DFT results

Ni6GeSb (P-6m2, #187) was studied in r2SCAN, from the Fermi surface, where its average plasma frequency equals 4.53 eV.
CaAgSn (P-6m2, #187) was studied in r2SCAN, from the Fermi surface, where its average plasma frequency equals 3.02 eV.